At the ωB97M-V//ωB97X-D3(BJ) level, the gas-phase dissociation MoBr(CO)2⁺ → Mo(CO)2⁺ + Br (remark: not checked against measurements; a ground state's spin is unsure) shows a dissociation energy at 0 K of 2.67 eV.